Q: What does PBEsol give for GaBP2 (P-4m2)?
A: The softest optical mode frequency at q = 0 (negative if unstable) is 163.4 cm⁻¹.

Q: What does PET-OMAD-S (machine-learned potential) give for ScB2C2 (P4/mbm)?
A: The bulk modulus B0 is 189 GPa.

Task: estimate the PBE0@PBE result for GaBPSb (P3m1) (ε_biax = +1.5% in the (0001) plane).
Answer: theoretical smallest direct gap 1.941 eV

Task: estimate the PET-OMAD-S (machine-learned potential) result for pyrite-type RuS2 (Pa-3).
Answer: ΔHf -0.7 eV/atom
Experiment gives RuS2 (Pa-3) a formation enthalpy of -47 kcal/mol (298 K).